formula	symmetry	case	method	result
monoclinic La4Ni3PtSn2	Cm, #8	-	DFT (r2SCAN)	density 8.207 g/cm³; mean distance to the nearest neighbour 2.756 Å; lattice constant a 8.456 Å; lattice constant b 7.753 Å; lattice constant c 7.491 Å; β of the conventional cell 106.4 °
orthorhombic Nb2WSi6	C222, #21	neutral niobium-on-tungsten antisite defect, 36-atom host supercell	hybrid DFT (HSE06)	density of states within about 0.4 eV of the Fermi level 0.233 states/eV per atom